Compound	Case	Theory	Remark	Average bond length of 2-fold coordinated surface O [Å]	Average Bader charge of 2-fold coordinated surface O [e]	Average bond length of 3-fold coordinated surface O [Å]	Average Bader charge of 3-fold coordinated surface O [e]	Average bond length of 4-fold coordinated surface O [Å]	Average Bader charge of 4-fold coordinated surface O [e]
slab model of the antipolar orthorhombic Pbca Hf0.5Zr0.5O2 (001) surface (free-standing, 2 cation layers)	hkl relative to a 10.0 Å × 5.2 Å × 5.1 Å cell, alternating Hf and Zr cation planes, unpassivated	r²SCAN+rVV10	not checked against measurements; the film left that phase as it relaxed, and what it became depends on the search	1.97	-1.25	2.13	-1.34	2.19	-1.37